cubic boron monoarsenide (space group F4̄3m, #216), Sn-for-As substitution (Sn_As) | DD-RSH-CAM (remark: this charge state isn't settled) | shortest Sn–B bond length, q = +1: 2.17 Å | off-center displacement of Sn (charge state +1): 0.04 Å | shortest Sn–B bond length, q = 0: 2.18 Å | off-center displacement of Sn (charge state 0): 0.03 Å